Calculations on BiZnSrH(11-20) surface (P3m1, #156) (6.7 Å slab) with HSE06 yield an extent of the slab's atomic coordinates along the surface normal of 6.272 angstrom and a closest atom–atom distance of 1.634 angstrom.
Calculations on the (110) surface of Ti2WAl (Fm-3m) (6.7 Å film) with HSE06 yield a calculated electronic band gap of 0.00 eV.
Calculations on a neutral missing Cu atom (v_Cu) (6-fold site) in Sn2Cu4Sc3 (P31m, #157) (27-atom supercell) with r2SCAN yield a density of states within about 0.4 eV of the Fermi energy of 0.580 states/eV per atom.
Calculations on MoVN(100) surface (P4/nmm, #129) (5.8 Å slab) with vdW-DF2 yield a work function φ of 4.39 eV.
Calculations on TaSc2C2 (C2/c, #15) with r2SCAN+D3(BJ)-ATM yield a density of states within about 0.4 eV of the Fermi energy of 0.373 states/eV per atom.
With LDA, we obtain for AlTiZrSc (P4/nmm, #129) a density of states within about 0.4 eV of the Fermi energy of 1.067 states/eV per atom.
Calculations on HgCuAgSiS4 (I-4, #82) with PBEsol yield a mean atomic volume of 20.1 Å3/atom.
Calculations on Zr4N3(100) surface (I4/mmm, #139) (9.1 Å slab) with PBEsol yield a work function φ of 2.80 eV.